First-principles data

We ran r2SCAN+rVV10 on baddeleyite-type TiO2 with 2 Hf for Ti in 8 formula units (one quasi-random cell, stress-free, space group P1) (remark: not checked against measurements; the baddeleyite-type cell's phonons weren't tested) and found that its mean distance between titanium and its coordinating neighbours is 2.002 angstrom, its CN_eff(Ti) is 6.4, its mean distance between hafnium and its coordinating neighbours is 2.092 angstrom and its CN_eff(Hf) is 6.8.
When O adatom layer on RhAl(110) terminated by both Al and Rh atoms (1.01 nm² of surface per periodic cell) is calculated with optB88-vdW//rev-vdW-DF2 (remark: not checked against measurements; the surface itself rearranges; at best metastable in rev-vdW-DF2; may be far too high, as forms that rebuild the surface were set aside), the mean energy of formation per adsorbate from O2(g) at 15.8 per nm² is -2.71 eV.